Computed values

LC-ωPBE-D3(BJ)/SMD//B3LYP-D4 run on oxidation of Si(SiH3)2(OH)–GeH3 (SiGe model cluster) at the Si–Ge bond by CH3COOOH(aq), 3 further explicit waters, etchant at 1 mol/L, multistep oxidation (remark: this method missed its lab check; ωB97M-V's barriers for Ge and SiGe are far above those from measured etch rates) finished: ΔG‡ at 25 °C (maximum rise in G from the reactants or any prior minimum) = 105.4 kJ mol⁻¹, per-bond log10 TST rate (rate in s⁻¹) for 1 M etchant at T = 25 °C = -5.7